Simulation summary

ordered GeS$_{0.4}$Se$_{0.4}$Te$_{0.2}$ (R3m, rhombohedral), (11-20) face, 3.9 Å thick film | HSE12+SOC | electron affinity: 3.66 eV
C11b MoGe$_{2}$, Ge-site Pt, 1 out of 18 | PBEsol | density of states within about 0.4 eV of the Fermi level: 0.402 states/eV per atom